{"compound": "a 3-atom Sn cluster on graphene", "system": "lowest form found, unreacted with the surface", "method": "DFT (PBEsol)", "remark": "the same calculation in r2SCAN+rVV10 missed its lab check; the program warned about an electronic state", "binding energy per atom against free atoms (positive if bound) [eV]": 2.10}
{"compound": "a 6-atom Sn cluster on bare Si(100), with buckled dimers (p(2×2))", "system": "lowest form found, unreacted with the surface", "method": "rev-vdW-DF2", "remark": "the same calculation in r2SCAN+rVV10 missed its lab check; a larger cell may hold a lower, longer shape; the program warned about an electronic state; the flat form isn't level", "binding energy per atom against free atoms (positive if bound) [eV]": 3.64}
{"compound": "3-atom In cluster on a free-standing MoS2 monolayer with 1/16 of the top-layer S atoms removed", "system": "lowest form found, unreacted with the surface", "method": "DFT (PBEsol)", "remark": "the same calculation in r2SCAN+rVV10 missed its lab check; a much lower form may have been missed; the flat form isn't level", "binding energy per atom against free atoms (positive if bound) [eV]": 2.42}
{"compound": "supported Sn_3 cluster on hydroxylated α-Al2O3(0001) at a bridging-OH density of 15.3 nm⁻²", "system": "lowest form found, unreacted with the surface", "method": "DFT (PBEsol)", "remark": "the same calculation in r2SCAN+rVV10 missed its lab check; the program warned about an electronic state", "binding energy per atom against free atoms (positive if bound) [eV]": 2.30}
{"compound": "Nb_5 cluster adsorbed on W(110)", "system": "lowest form found, unreacted with the surface", "method": "DFT (PBEsol)", "remark": "the same calculation in r2SCAN+rVV10 missed its lab check; the program warned about an electronic state", "binding energy per atom against free atoms (positive if bound) [eV]": 7.59}
{"compound": "adsorbed nickel cluster of 4 atoms on clean monoclinic HfO2(-111)", "system": "lowest form found, unreacted with the surface", "method": "HSE06+D3(BJ)//r²SCAN+rVV10", "remark": "the same calculation in r2SCAN+rVV10 missed its lab check", "binding energy per atom against free atoms (positive if bound) [eV]": 2.59, "energy to split into adsorbed clusters of 2 and 2 atoms [eV]": 0.68}
{"compound": "Mn cluster (n = 6) deposited on α-cristobalite SiO2(101) with 4.9 Q³ (single) silanols per nm²", "system": "lowest form found, unreacted with the surface", "method": "HSE06+D3(BJ)//r²SCAN+rVV10", "remark": "the same calculation in r2SCAN+rVV10 missed its lab check; may include a change of the surface itself; a much lower form may have been missed; rests on an intact structure that is metastable against reacting with the surface; its magnetic state differs between methods", "binding energy per atom against free atoms (positive if bound) [eV]": 1.05, "energy to split into adsorbed clusters of 4 and 2 atoms [eV]": 1.59}
{"compound": "cluster of 6 W atoms on a WSe2 monolayer", "system": "lowest form found, unreacted with the surface", "method": "HSE06+D3(BJ)//r²SCAN+rVV10", "remark": "the same calculation in r2SCAN+rVV10 missed its lab check", "binding energy per atom against free atoms (positive if bound) [eV]": 4.78}
{"compound": "a 5-atom Pt cluster on bare θ-TaN(0001), ending in Ta", "system": "lowest form found, unreacted with the surface", "method": "DFT (PBEsol)", "remark": "the same calculation in r2SCAN+rVV10 missed its lab check; the program warned about an electronic state", "binding energy per atom against free atoms (positive if bound) [eV]": 7.72}
{"compound": "a 4-atom Sn cluster on Cu(100)", "system": "lowest form found, unreacted with the surface", "method": "DFT (PBEsol)", "remark": "the same calculation in r2SCAN+rVV10 missed its lab check; the program warned about an electronic state", "binding energy per atom against free atoms (positive if bound) [eV]": 4.30}
{"compound": "a 2-atom Ni cluster on monolayer 1T-HfS2", "system": "lowest form found, unreacted with the surface", "method": "rev-vdW-DF2", "remark": "the same calculation in r2SCAN+rVV10 missed its lab check; the program warned about an electronic state", "binding energy per atom against free atoms (positive if bound) [eV]": 4.04}
{"compound": "cluster of 2 Ni atoms on the clean β-Si3N4(0001) surface", "system": "lowest form found, unreacted with the surface", "method": "rev-vdW-DF2", "remark": "the same calculation in r2SCAN+rVV10 missed its lab check; the program warned about an electronic state; the surface is metastable, as it has a lower form", "binding energy per atom against free atoms (positive if bound) [eV]": 4.57}